AgB2CoGd (space group I-4m2, no. 119); PBEsol; magnetization M 1.55 Bohr magnetons per atom